First-principles data

- WCrPt6 in P4/mmm: DFT-r2SCAN mean Bader atomic volume of tungsten 12.4 Å³, mean Bader atomic volume of chromium 10.0 Å³, mean Bader atomic volume of platinum 16.5 Å³
- Ti6Sb2P in P-62m, no. 189: DFT-r2SCAN DOS at EF 0.90 per eV per atom